Computed values

As2S2Se (P2_1/c, #14), isolated sheet, 1 monolayer
functional: HISS
computed E_g^dir: 3.376 eV
hole conductivity effective mass (directional harmonic mean): 1.255 m_0

Mg2Cd2Se3Te (R3m, #160)
functional: DFT-HSE06
computed E_g^dir: 1.396 eV